Calculated properties

Compound; Symmetry; Method; net magnetization [μB/atom]
Na₃P (sodium phosphide); P2₁3; DFT (r2SCAN); 0.00